Simulation summary

bulk AlSb (F-43m) in which 1.56% of the antimony sites are occupied by selenium (impurity density 2.7×10²⁰ cm⁻³), periodic doping with neutral atoms, cell held at the pristine r2SCAN+rVV10 size and shape by r²SCAN (remark: not checked against measurements) -> mean stress-free linear lattice strain -0.089 %, relative change in lattice parameter per unit dopant concentration -3.32 Å^3, theoretical change in E_g due only to the lattice strain from the dopants -0.004 eV
pristine In0.5Ga0.5As (110) facet, F atom (bonded to In of the surface) of reacted SF6 (split into F3S (with no bond to the surface), F (on In), F (on As) and F (on Ga)), adsorbate coverage of 0.69 per nm² by PBEsol ΔSCF on r2SCAN+rVV10 geometries (remark: not checked against measurements; the alloy is an ordered stand-in; other products may be lower) -> chemical shift ΔE_b of the fluorine 1s binding energy relative to fluorine bonded to sulfur in SF6 vapour -5.63 eV